Calculated properties

Task: estimate the r²SCAN+rVV10 result for one Hf atom on a free-standing GaSe monolayer missing one Se atom from its upper face (at the transition state for crossing the sheet) (remark: the highest hop lies on one face, not in the crossing).
Answer: height above the sheet's mid-plane -3.64 Å, Bader charge of Hf 1.24 e, Hirshfeld moment of Hf 1.48 μB, net spin moment 2 μB, shortest Hf-Se distance 2.49 Å and deformation energy of the sheet 2.38 eV

Q: What does r²SCAN+rVV10 give for single V atom on freestanding 1H-MoTe2 monolayer with one Te vacancy in the top Te layer (at its most stable site)?
A: The height above the sheet's mid-plane is 1.29 Å, the Bader charge of V is 0.76 e, the Hirshfeld moment of V is 1.82 μB, the net spin moment is 1 μB, the shortest V-Mo distance is 2.54 Å and the shortest V-Te distance is 3.05 Å.